| Formula | Theory | Remark | Result |
|---|---|---|---|
| P63/mmc Ta2GaC(0001) on Fm-3m Xe(100), fit 3 | r²SCAN+rVV10 | this method failed a lab check: work of separation | work of separation 0.182 J m⁻² |
| Zn3P2(001) [P42/nmc]/InGaAs2(001) [P-4m2] [zincblende (100)] stack | r²SCAN+rVV10 | - | work of separation 0.722 J m⁻²; smallest cross-interface atomic separation 2.44 angstrom; dipole potential step across the interface 0.301 eV |
| LaPd3(110) [Pm-3m]/Bi12SiO20(110) [I23] stack | r²SCAN+rVV10 | this method failed a lab check: work of separation | work of separation 2.24 J m⁻² |
| Ni3S2(21-31) [R32]/Si2N2O(110) [Cmc21] stack | r²SCAN+rVV10 | this method failed a lab check: work of separation | work of separation 0.697 J m⁻² |
| LaSeF(0001) [P63/mmc]/ZrS2(0001) [P-3m1] stack | r²SCAN+rVV10 | - | work of separation 0.207 J m⁻²; smallest cross-interface atomic separation 2.75 angstrom; dipole potential step across the interface -0.983 eV |
| I41/amd Mo2N(001) on F-43m CdS(100) | r²SCAN+rVV10 | this method failed a lab check: work of separation | work of separation 2.03 J m⁻² |
| LaRh2(100) [Fd-3m]/MoO3(100) [Pnma] stack | r²SCAN+rVV10 | this method failed a lab check: work of separation | work of separation 2.72 J m⁻² |
| TiC(100) [Fm-3m]/Au(110) [Fm-3m] stack, lattice match 4 | r²SCAN+rVV10 | - | work of separation 1.82 J m⁻²; smallest cross-interface atomic separation 2.05 angstrom; Φ(film) − Φ(substrate) -0.480 eV |
| Ti2AlC(0001) [P63/mmc]/Ca2Ga2O5(010) [Ima2] stack, lattice match 2 | r²SCAN+rVV10 | this method failed a lab check: work of separation | work of separation 3.90 J m⁻² |
| P42/nmc ZrO2(101) on P-3m1 HfS2(0001) | r²SCAN+rVV10 | - | work of separation 0.426 J m⁻²; smallest cross-interface atomic separation 3.13 angstrom; dipole potential step across the interface 0.675 eV |
| YSi(010) [Cmcm]/AlTaO4(001) [Pbcn] stack | r²SCAN+rVV10 | this method failed a lab check: work of separation | work of separation 1.54 J m⁻² |
| GeSb2Te4(0001) [R-3m]/BiVO4(010) [C2/c] stack | r²SCAN+rVV10 | - | work of separation 0.322 J m⁻²; smallest cross-interface atomic separation 3.12 angstrom; dipole potential step across the interface -0.521 eV |
| ZrGeO4(001) [I41/a]/SrSe(100) [Fm-3m] stack | r²SCAN+rVV10 | - | work of separation 0.536 J m⁻²; smallest cross-interface atomic separation 2.45 angstrom; dipole potential step across the interface 0.752 eV |
| Na(110) [Im-3m]/Nb(110) [Im-3m] stack, lattice match 2 | r²SCAN+rVV10 | - | work of separation 1.31 J m⁻²; smallest cross-interface atomic separation 3.13 angstrom; Φ(film) − Φ(substrate) -1.80 eV |
| C2/m SrBi2O4(100) on R-3c NdAlO3(11-20) | r²SCAN+rVV10 | - | work of separation 0.457 J m⁻²; smallest cross-interface atomic separation 2.49 angstrom; dipole potential step across the interface -0.998 eV |
| Ca2SiO4(100) [Pnma]/GaSb(110) [F-43m] stack | r²SCAN+rVV10 | - | work of separation 0.391 J m⁻²; smallest cross-interface atomic separation 1.95 angstrom; dipole potential step across the interface -1.00 eV |